DFT results

PET-OMat-S (machine-learned potential) run on Ga₃P₂Sb (Imm2) finished: formation energy = -0.29 eV atom⁻¹
DFT-r2SCAN run on niccolite (NiAs), (0001) in-plane biaxial strain of +2%, no out-of-plane cell relaxation (remark: doubtful) finished: average Fermi velocity = 5.500 10⁵ m/s